| Compound | Space group | Theory | Magnetic moment [μ_B/atom] |
|---|---|---|---|
| Cs2InCl4 | C2/m | r²SCAN+rVV10 | 0.0 |
| K2SrCdSb2 | Pmc21 | r²SCAN+rVV10 | 0.0 |
| K2YbH2F2 | I4/mmm | r²SCAN+rVV10 | 0.0 |
| BaGaGe | P3m1 | DFT-PBEsol | 0.0 |